Q: What does r²SCAN+rVV10 give for a (010) slab of In₃SbTe₃ in No. 8?
A: The surface energy is 0.4 J/m2.